Simulation summary

- CsNbCl6 (R-3m): HSE06 computed energy band gap 3.00 eV